Computed values

SiO₂/Si₃N₄ interface, O atom (bonded to 2 Si at 1.59 to 1.61 Å with an angle of 134°; 4.1 Å from the defect's centre; 0.7 Å into the amorphous SiO2 from the interface) at an O vacancy (charge 0; 2.7 Å into the amorphous SiO2 from the interface) in a stack | PBEsol ΔSCF on HSE06 geometries (remark: atoms' shifts narrowly missed their lab check; one small model of the interface) | ΔBE(O 1s) vs. the interior mean of defect-free amorphous SiO₂: -0.40 eV | O 1s core-level shift in the initial-state approximation, relative to the average for atoms inside the amorphous SiO₂ in the absence of the defect: -0.14 eV | final-state shift ΔE_FS(O 1s) vs. the mean line inside a-SiO₂ without the defect: -0.26 eV